DFT results

[SCAN+rVV10] PbSb3 (R-3m): DOS within ~0.2 eV of E_F = 0.341 states/eV per atom
[r2SCAN+D3(BJ)] NbPt4Se8Te2 (P3m1): lowest zone-centre optic mode frequency (negative when imaginary) = 14.64 cm^-1